Calculated properties

Ti2YS in R3m was studied in r2SCAN meta-GGA, where its atomic volume equals 20.4 Å^3/atom.

Within GGA-PBEsol, Hf$_4$AuGaN$_2$ in P$\bar{6}$m2 is found to have a room-temperature resistivity of 29.6 uOhm cm.

Sr$_2$HgO$_2$Br$_2$ in C2/m was studied in RS-DDH, where its calculated minimum direct energy gap equals 5.848 eV.

Within HSE06@PBE, GaB2N2P in I-4m2 (+2.4% biaxial strain in the (001) plane) is found to have a calculated minimum direct energy gap of 1.956 eV.

Ni$_4$AuAl$_3$ in P4/mmm was studied in OFR2, where its near-Fermi-level density of states (DOS, window half-width ≈ 0.2 eV) equals 0.472 states/eV per atom.

Al$_3$B$_2$P$_5$ in R3m was studied in GGA-PBEsol, where its shear sound speed (polycrystalline) equals 4.860 km s⁻¹ and its Debye temperature Θ$_D$ from the average sound velocity equals 627.5 K.

Zr2C in P-3m1 was studied in GGA-PBEsol (remark: doubtful), where its ⟨v$_F$⟩ equals 2.877 10⁵ m/s.

Within HSE06 hybrid DFT, γ-germanium nitride is found to have a lowest ω$_{opt}$(Γ) (< 0 if imaginary) of 157.3 cm-1.

Cd2ZrN2 in P-3m1 was studied in HSE06 hybrid DFT, where its lowest ω$_{opt}$(Γ) (< 0 if imaginary) equals 56.20 cm-1.

Within DFT-LDA, TlBiSTe in R3m (remark: without LO-TO splitting) is found to have a highest optical phonon frequency at Γ of 173 cm-1.

Hg$_2$SbPO$_4$I$_2$ in Pm was studied in vdW-DF2, where its calculated energy band gap equals 1.05 eV.

La$_4$RuAu in Cmmm was studied in mBEEF, where its near-Fermi-level density of states (DOS, window half-width ≈ 0.2 eV) equals 1.148 states/eV per atom.

Within vdW-DF2, ordered Si$_{0.5}$Ge$_{0.5}$SSe in P$\bar{3}$m1 is found to have an atomic volume of 23.3 Å^3/atom.

ordered Na$_{0.5}$Rb$_{0.5}$LaTe$_2$ in P2/m was studied in GGA-PBEsol, where its atomic volume equals 37.1 Å^3/atom.

MgScAu$_2$ in Fm$\bar{3}$m was studied in GGA-PBEsol, where its atomic volume equals 18.0 Å^3/atom.

Within GGA-PBEsol, PtNiGe$_2$Si$_2$ in R$\bar{3}$m (+1.2% uniaxial strain along [0001]) (remark: without LO-TO splitting) is found to have a highest optical phonon frequency at Γ of 295 cm-1.

Ca$_2$CuIn in P4/mmm was studied in PET-OMat-S (machine-learned potential), where its E$_{form}$ equals -0.26 eV per atom.

Sn$_3$S$_2$Se$_4$ in P3m1 (+0.5% uniaxial strain along [0001]) was studied in HSE06+D3(BJ) (remark: without LO-TO splitting), where its highest optical phonon frequency at Γ equals 339 cm-1.

Li$_2$CaThTe$_4$ in P2/m was studied in r2SCAN+SOC, where its atomic volume equals 30.5 Å^3/atom.

LaY$_2$Cd in Pmm2 was studied in HSE06 hybrid DFT, where its calculated energy band gap equals 0.00 eV.

Within PET-OMat-S (machine-learned potential), Li4SrSb2 in R-3m (+3% shear strain between [1-100] and [0001]) is found to have a strain energy per atom of 1.235 meV per atom and a τ$_{shear}$ of 0.550 GPa.

Within PET-OMAD-S+D3(BJ) (machine-learned potential), ordered HgBr$_{1.25}$Cl$_{0.25}$I$_{0.5}$ in Fmm2 is found to have a maximum phonon frequency at Γ (simulation cell) of 238.8 cm-1.

SnSi$_3$CGe$_3$ in Amm2 was studied in HSE06 hybrid DFT (remark: without LO-TO splitting), where its highest optical phonon frequency at Γ equals 642 cm-1.

Within r2SCAN+D3(BJ), CdBr$_2$ (cadmium bromide) in P3m1 (remark: without LO-TO splitting) is found to have a highest optical phonon frequency at Γ of 184 cm-1.

Within GGA-PBEsol, antiferroelectric sodium cyanide is found to have an E$_{form}$ of -0.15 eV per atom. As measured, NaCN (Fm-3m) has a formation enthalpy of -20.91 kcal/mol, or -0.3022 eV/atom (298 K).

Within HSE06 hybrid DFT, 2H-molybdenum ditelluride in P6$_3$/mmc (-1% uniaxial strain along [0001]) is found to have a calculated energy band gap of 1.12 eV. As measured, unstrained MoTe2 (P63/mmc) has a band gap of 1.0 eV (single crystal, resistivity versus temperature).

Within HSE06 hybrid DFT, Sr3N2 in C2/m is found to have an atomic volume of 21.2 Å^3/atom.

Ga5Sb2As3 in I-4m2 was studied in r2SCAN meta-GGA (remark: doubtful), where its lowest ω$_{opt}$(Γ) (< 0 if imaginary) equals 50.64 cm-1.

InGaZnO$_4$ (IGZO) in R3m (+0.75% uniaxial strain along [1-100]) was studied in DFT-LDA, where its atomic volume equals 11.5 Å^3/atom.

MgPdO$_3$ in R$\bar{3}$ was studied in HSE06 hybrid DFT, where its atomic volume equals 10.4 Å^3/atom.

SrLuAgSe$_3$ in C2/m was studied in r2SCAN+SOC (remark: doubtful: it includes the strain energy of another functional's geometry), where its E$_{form}$ equals -1.70 eV per atom.

Within GGA-PBEsol, ZrNH in F$\bar{4}$3m (remark: without LO-TO splitting) is found to have a highest optical phonon frequency at Γ of 1140 cm-1.